| crystal | space group | system | functional | remark | result |
|---|---|---|---|---|---|
| α-quartz SiO2(0001) with 9.7 geminal silanols per nm² | - | surface Si atom (bonded to 3 O, and to F of the adsorbate; 1.1 Å below the adsorbate-free surface's top heavy atom) beside reacted F2 (split into FHO (with OH from the slab, with no bond to the surface) and F (on Si)), coverage 0.70 per nm² | r2SCAN on r2SCAN+rVV10 geometries | other products may be lower | Bader charge of Si (ground state) 3.23 e; Bader charge of Si (with the core hole, counting its charge) 3.52 e |
| InGaZnO<sub>4</sub> with an amorphous structure | - | O atom (bonded to 1 Ga and 3 Zn; 3.97 Å from the defect) at interstitial H (charge +1; as a hydroxyl; nearest metals Zn at 2.4 Å, Zn at 2.5 Å, Zn at 2.5 Å, In at 2.7 Å and Ga at 2.9 Å) | r²SCAN | such values missed their lab check; a learned potential made the glass | quadrupole coupling C_Q of ¹⁷O -2.44 MHz; field-gradient asymmetry η 0.56 |
| reaction chain-C6* → CCCC* + C2* on Ru/Si-terminated CsCl-type RuSi(110) | - | chain-C6: a chain of bare carbon atoms | RPBE//rev-vdW-DF2 | not checked against measurements; the surface itself rearranges | reaction energy (each species adsorbed separately) 0.99 eV |
| dissociation step Mo(C<sub>6</sub>H<sub>6</sub>)(NH<sub>2</sub>)(ad) → Mo(NH<sub>2</sub>)(ad) + C<sub>6</sub>H<sub>6</sub>(ad) on β-Mo<sub>2</sub>N(001) with mixed Mo/N termination | - | - | rev-vdW-DF2 | this method missed its lab check; DFT didn't follow the whole path | activation barrier from the adsorbed reactant 0.93 eV |
| hexagonal indium nitride | - | Cr incorporated on the In sublattice (CrIn) | DD-RSH-CAM | a further charge may be stable; this method missed its lab check | highest stable charge 1 e; lowest stable charge 0.00 e |
| Si at the Σ5 (310)[001] symmetric tilt grain boundary in bcc Mo | - | on Mo sites, solute coverage 1.27 atoms/nm² | PBEsol + Landauer transport | the same calculation in r2SCAN missed its lab check on pure metals' clean boundaries | specific resistance added to the clean boundary's 0.1 fΩ m²; specific resistance 0.736 fΩ m²; mean electron reflection probability 48.2 %; Landauer conductance per area 0.6554 ×10¹⁵ S/m² |
| YAl<sub>3</sub>N<sub>4</sub> | Cm, no. 8 | interstitial C (C<sub>i</sub>), ordered alloy | r²SCAN | - | Bader charge of the C atom (defect charge +4) 1.60 e; Bader charge of the C atom (defect charge +2) 0.46 e; Bader charge of the C atom (defect charge +1) -0.15 e; Bader charge of the C atom (defect charge 0) -0.80 e; Bader charge of the C atom (defect charge -1) -1.43 e; Bader charge of the C atom (defect charge -2) -1.87 e |
| Si:Sn (Fd-3m, 3.12 at.% substitutional, N_Sn = 1.5×10²¹ cm⁻³) | - | neutral dopants in a periodic supercell, undoped r2SCAN lattice parameters, without SOC | HSE06 on r2SCAN geometries | not checked against measurements | number of free carriers per dopant in the host's bands 0.00; calculated band gap of the undoped host 1.142 eV; calculated gap between the doped cell's filled and empty bands (at the sampled k-points) 1.072 eV |